DFT results

palmierite-type strontium orthovanadate, -1.5% uniaxial strain along [1-100] / GGA-PBEsol / strain-induced change in total energy 0.950 meV atom⁻¹ / applied uniaxial stress (σ > 0 for tension) -1.395 GPa